According to hybrid DFT (HSE06), a vacancy of Ga in zinc-blende GaSb [F-43m] (net spin 1 μB at charge -2 and 0 μB at charge -3) (remark: from an extrapolated curve; such barriers missed their lab check, and real ones can be far lower) has an Eb,p (classical, CC diagram, q = -3 before capture) of 0.87 eV.
According to DFT (r2SCAN), Co replacing Si in 3C-silicon carbide (spin state with total moment 4 μB for defect charge -1 and 3 μB for defect charge -2) (remark: the spin is unsure; such barriers missed their lab check, and real ones can be far lower) has a ΔEb for electron capture, q = -1 (classical, from potential energy curves along the configuration coordinate) of 0.05 eV and a Marcus electron-capture barrier, q = -1 of 0.05 eV.
At the hybrid DFT (HSE06) level, an interstitial H atom paired with a Ga-on-As antisite defect in zinc-blende gallium arsenide (spin state with total moment 1 μB for defect charge 0 and 0 μB for defect charge -1) (remark: such barriers missed their lab check, and real ones can be far lower) shows a ΔEb for electron capture, q = 0 (classical, from potential energy curves along the configuration coordinate) of 0.28 eV, a Marcus electron-capture barrier, q = 0 of 0.48 eV and a Marcus barrier for hole capture in charge state -1 of 0.06 eV.
According to DFT (r2SCAN), Zn on Zr's site in monoclinic ZrO2 [P21/c] (net spin 0 μB at charge 0 and 1 μB at charge -1) (remark: one charge is never the lowest (negative U); one vibration describes it poorly; the host also self-traps holes; from an extrapolated curve; such barriers missed their lab check, and real ones can be far lower) has an Eb,p (classical, CC diagram, q = -1 before capture) of 0.41 eV and a Marcus barrier for hole capture in charge state -1 of 0.47 eV.
According to HISS, Ba on Hf's site next to F on O's site in monoclinic HfO2 [P21/c] (on the O site with 3 Hf neighbours at a mean 2.08 Å, net spin 1 μB at charge 0 and 0 μB at charge -1) (remark: one charge is never the lowest (negative U); such barriers missed their lab check, and real ones can be far lower) has a ΔEb for electron capture, q = 0 (classical, from potential energy curves along the configuration coordinate) of 1.09 eV and a Marcus electron-capture barrier, q = 0 of 1.59 eV.
According to HISS, an interstitial Co atom paired with Zn at a substitutional site in silicon-I (spin state with total moment 1 μB for defect charge 0 and 2 μB for defect charge -1) (remark: the spin is unsure; such barriers missed their lab check, and real ones can be far lower) has a ΔEb for electron capture, q = 0 (classical, from potential energy curves along the configuration coordinate) of 0.93 eV, a Marcus electron-capture barrier, q = 0 of 0.83 eV and a Marcus barrier for hole capture in charge state -1 of 0.20 eV.
According to HISS, C replacing O in ordered Hf0.5Zr0.5O2 [No. 7] (O site, 2 Hf + 2 Zr neighbours at a mean 2.19 Å, net moment 1 μB at charge -1 and 0 μB at charge -2) (remark: one charge is never the lowest (negative U); the host also self-traps holes; from an extrapolated curve; such barriers missed their lab check, and real ones can be far lower) has an Eb,p (classical, CC diagram, q = -2 before capture) of 1.62 eV.
At the hybrid DFT (HSE06) level, a N interstitial in wurtzite aluminum nitride [No. 186] (spin state with total moment 1 μB for defect charge 0 and 0 μB for defect charge -1) (remark: such barriers missed their lab check, and real ones can be far lower) shows an Eb,p (classical, CC diagram, q = -1 before capture) of 1.13 eV and a Marcus barrier for hole capture in charge state -1 of 0.41 eV.
According to HISS, Si replacing Y in cubic yttrium oxide (Y site surrounded by 6 O atoms averaging 2.28 Å away, m_tot(q = 0) = 1 μB, m_tot(q = -1) = 0 μB, q = 0 not in its ground-state configuration) (remark: it has rearranged away from the named sites; one charge is never the lowest (negative U); the host also self-traps holes; such barriers missed their lab check, and real ones can be far lower) has an Eb,p (classical, CC diagram, q = -1 before capture) of 1.62 eV and a Marcus barrier for hole capture in charge state -1 of 1.33 eV.
At the hybrid DFT (HSE06) level, Ga on In's site next to a vacancy of In in bixbyite In2O3 [Ia-3] (on the In site with 6 O neighbours at a mean 2.19 Å and the In site with 6 O neighbours at a mean 2.19 Å, net spin 1 μB at charge 0 and 0 μB at charge -1) (remark: a lower electronic state was found; the host also self-traps holes; from an extrapolated curve; such barriers missed their lab check, and real ones can be far lower) shows an Eb,p (classical, CC diagram, q = -1 before capture) of 0.15 eV.
At the hybrid DFT (HSE06) level, an interstitial B atom in alpha-quartz silica [No. 154] (total magnetic moment 0 μB for q = +1 and 1 μB for q = 0, metastable configuration at q = +1) (remark: one charge is never the lowest (negative U); from an extrapolated curve; such barriers missed their lab check, and real ones can be far lower) shows a ΔEb for electron capture, q = +1 (classical, from potential energy curves along the configuration coordinate) of 0.45 eV.
At the DFT (r2SCAN) level, Mo replacing Ti in rutile (titanium dioxide) (spin state with total moment 0 μB for defect charge +2 and 1 μB for defect charge +1) (remark: depends on the cell's size; from an extrapolated curve; such barriers missed their lab check, and real ones can be far lower) shows a ΔEb for electron capture, q = +2 (classical, from potential energy curves along the configuration coordinate) of 0.03 eV and a Marcus electron-capture barrier, q = +2 of 0.03 eV.
According to hybrid DFT (HSE06), Cd replacing Ti in tetragonal strontium titanate [No. 140] (spin state with total moment 0 μB for defect charge 0 and 1 μB for defect charge -1) (remark: one charge is never the lowest (negative U); one vibration describes it poorly; depends on the cell's size; may include a distortion of the host itself; such barriers missed their lab check, and real ones can be far lower) has a ΔEb for electron capture, q = 0 (classical, from potential energy curves along the configuration coordinate) of 0.25 eV.
At the HISS level, an interstitial F atom paired with Si replacing Ga in InGaZnO4 (IGZO) [No. 10] (cation-ordered structure, total magnetic moment 1 μB for q = +1 and 0 μB for q = 0, metastable configuration at q = 0) (remark: the same atoms are lower as another defect; one vibration describes it poorly; such barriers missed their lab check, and real ones can be far lower) shows a ΔEb for electron capture, q = +1 (classical, from potential energy curves along the configuration coordinate) of 0.17 eV, a Marcus electron-capture barrier, q = +1 of 0.14 eV, an Eb,p (classical, CC diagram, q = 0 before capture) of 0.04 eV and a Marcus barrier for hole capture in charge state 0 of 0.04 eV.
At the HISS level, an O interstitial paired with an interstitial H atom in beta-gallium oxide [No. 12] (spin state with total moment 1 μB for defect charge +2 and 0 μB for defect charge +1) (remark: the pair isn't bound at some charges; such barriers missed their lab check, and real ones can be far lower) shows a ΔEb for electron capture, q = +2 (classical, from potential energy curves along the configuration coordinate) of 0.59 eV and a Marcus electron-capture barrier, q = +2 of 0.69 eV.
According to hybrid DFT (HSE06), C replacing O in wurtzite zinc oxide (spin state with total moment 0 μB for defect charge +4 and 1 μB for defect charge +3) (remark: the same atoms are lower as another defect; one charge is never the lowest (negative U); an unsure charge correction; such barriers missed their lab check, and real ones can be far lower) has an Eb,p (classical, CC diagram, q = +3 before capture) of 0.01 eV.